Computed values

reaction AlH3(N(CH3)3)* → AlH3* + N(CH3)3* on Al-terminated Al3Ti(110) precovered with 15.0 F per nm², A = 1.4 nm²
functional: optB88-vdW//rev-vdW-DF2
remark: the same calculation in rev-vdW-DF2 missed its lab check on clean surfaces' barriers; the surface itself rearranges; counts from the reactant's rearranged layer; may include a further rebuilding of the surface
energy of the transition state relative to the gas-phase reactant: 0.32 eV

I in place of one Ru atom in the top plane of the Ru(10-11) surface, I relaxes off the site
functional: RPBE on rescaled rev-vdW-DF2 geometries
remark: the same calculation in rev-vdW-DF2 missed its lab check on pure metals; metastable, as the impurity lies lower away from the site
substitution energy (I taken from gaseous HI minus ½ H2, Ru returned to solid Ru): -0.97 eV
segregation energy (from the like site 4.4 Å deep, negative if this site is favored): -5.07 eV

Ni2Al3 (P-3m1), Y on Ni's site, rich limits set by the pure elements or spontaneous vacancies, ignoring other compounds
functional: RPBE on r2SCAN geometries
remark: not checked against measurements
solution energy (Ni-rich, Y from bulk Y): 3.06 eV
solution energy (Al-rich, Y from bulk Y): 1.57 eV

gas-phase dissociative electron attachment e⁻ + Co(EtCp)F → Co(EtCp) + F⁻
functional: B2GP-PLYP-D3(BJ)//ωB97X-D3(BJ)
remark: not checked against measurements
thermochemical threshold energy at 0 K: 1.73 eV

a-In-Zn-O (cation ratio In:Zn = 2:1), O atom (bonded to 4 In; 3.68 Å from the defect) at an O vacancy (charge 0; the missing O was bonded to 3 In; nearest metals In at 1.6 Å, In at 2.0 Å, In at 2.4 Å, Zn at 3.1 Å and In at 3.5 Å)
functional: r²SCAN
remark: such values missed their lab check; a learned potential made the glass
quadrupole coupling C_Q of ¹⁷O: -1.38 MHz
field-gradient asymmetry η: 0.62

silicon (100)-(2×1) with a single fluorine on each dimer atom, etch step (*O)(*Si)(*SiF)SiF + F(g) → (*O)(*Si)SiF2 + *SiF• (F• breaking the Si-Si dimer bond; O inserted in one of its back bonds), cell area 1.18 nm²
functional: rev-vdW-DF2//r2SCAN+rVV10
remark: not checked against measurements
reaction energy (from the separated reactants to the product): -4.42 eV

amorphous In-Ga-Zn oxide (In:Ga:Zn = 2:3:1), Zn atom (bonded to 3 O; to 4 O without the defect; 3.52 Å from the defect) at an O vacancy with one H 6.0 Å away (charge -1; as H on metal; the missing O was bonded to 1 In and 2 Ga; the metals nearest to the vacant site are In at 2.0 Å, Zn at 2.3 Å, Ga at 2.5 Å, Ga at 3.0 Å and In at 3.1 Å)
functional: r²SCAN
remark: such values missed their lab check; a learned potential made the glass; it may ionize in a larger cell; metals trap two of the electrons, and in HSE06 such forms are almost never as stable as charge +1
quadrupole coupling C_Q of ⁶⁷Zn: 55.9 MHz
field-gradient asymmetry η: 0.21

bixbyite Y2O3, N replacing O, spin state with total moment 1 μB for defect charge +4 and 2 μB for defect charge +3, metastable form of the defect at charge +3
functional: r²SCAN
remark: it has rearranged away from the named sites; one charge is never the lowest (negative U); a lower electronic state was found; such energies were too low in their lab check
vertical emission energy if radiative (electron capture at charge +4): 1.57 eV
vertical photoionization energy (electron release from charge +3): 3.58 eV

tetragonal Zn2SnO4 (P4_122), B replacing Sn
functional: r²SCAN
remark: the spin is unsure
unpaired electrons (charge +2): 1
unpaired electrons (charge 0): 1
unpaired electrons (charge -1): 0.0
local moment on the B atom (charge +2, in its PAW sphere): -0.01 μB

4H-SiC, Mg-P pair (Mg_Si–P_Si), 4H polytype, charge 0, C1 symmetry, atom: the defect's P, with 4 C as neighbours
functional: RPBE at r2SCAN's lattice
single-atom (Einstein) wavenumber (stiffest axis, with all other atoms held): 553 cm-1

reaction 7 HfSi(s) + SiH3N(CH3)2(g) → 4 HfSi2(s) + 2 HfC(s) + HfN(s) + 9/2 H2(g)
functional: r2SCAN+rVV10//rev-vdW-DF2
remark: not checked against measurements
electronic reaction energy: -1.86 eV
reaction free energy with each gas at 1 bar (200 °C): -4.40 eV
reaction free energy with each gas at 1 bar (300 °C): -4.76 eV
reaction free energy with each gas at 1 bar (400 °C): -5.14 eV

cleavage of one Cl atom from adsorbed SiClI to form SiI* and Cl* on the Sc/Si termination of ScSi(010) (axes chosen so that c < a < b)
functional: r2SCAN+rVV10//rev-vdW-DF2
remark: not checked against measurements
reaction energy (each species adsorbed separately): -1.77 eV

amorphous ZrO2 on amorphous Al2O3, O atom (bonded to 3 Zr at 1.96 to 2.27 Å; 1.7 Å from the defect's centre; 0.5 Å into the amorphous ZrO2 from the interface) at an O vacancy (charge +2; 0.9 Å into the amorphous Al2O3 from the interface) in a stack
functional: HSE
remark: one small model of the interface; includes a wider rearrangement of the stack; atoms move off their sites
intrinsic-atomic-orbital (IAO) charge of O (ground state): -0.74 e

gaseous MoO2(acac)2, name: bis(acetylacetonato)dioxomolybdenum
functional: binary-encounter-Bethe (BEB) theory on G0W0 levels//ωB97X-D3(BJ)
remark: not checked against measurements
peak total electron-impact ionization cross section: 39.1 Å²
electron energy at the peak of the ionization cross section: 82 eV

amorphous phase of GeSe, one H2 molecule, at one cell's bottleneck, in a ring of 11 Ge and 5 Se atoms, centred 2.08 Å from the nearest atom of the undisturbed glass, closest contact H to Se 2.41 Å
functional: r2SCAN+rVV10
remark: not checked against measurements; a learned potential made the glass
barrier to permeation (highest point of the easiest path through the glass, relative to the free gas): 0.74 eV
barrier to diffusion (highest point of the easiest path through the glass, relative to the lowest site): 0.75 eV
zero-point correction to the barrier to permeation: 0.10 eV

amorphous Si3N4 with 4.3 NH2 and 4.3 NH per nm², etch step (*N)2SiF2 + HF(g) + HF(g) → (*N)SiF3 + *NH + HF(g) (HF breaking the Si-N back bond, with a second HF as the proton's relay; once the site has reacted with 1 HF), at the Si that starts bonded to F at 1.59, F at 1.61, N at 1.73 and N at 1.75 Å, whose 1.73 Å bond breaks, 1.16 nm² cell
functional: RPBE//r2SCAN+rVV10
remark: not checked against measurements; one patch of a glass that a learned potential made; one site of one small amorphous model; the surface is metastable, as it has a lower form
reaction energy (from the separated reactants to the separated products, at the best site found): -1.15 eV